DFT results

Compound	System	Method	Remark	E_seg relative to a substitutional site in bulk TiSi2 (negative if bound) [eV]
substitutional Mn on Si sites at the (011) twin boundary of C54-TiSi2	on the Si site 2.0 Å from the boundary plane, 1 solute atom per 1.13 nm², a < b < c setting	r²SCAN	not checked against measurements	-0.17